DFT results

| crystal | case | theory | remark | greatest distance of any O atom from its ideal site [Å] |
|---|---|---|---|---|
| rutile-phase TiO2 containing 1 Zn and 1 W in place of Ti atoms per 16 formula units | most favourable arrangement found, vanishing stress tensor, Fmm2 | r2SCAN+rVV10 | not checked against measurements | 0.16 |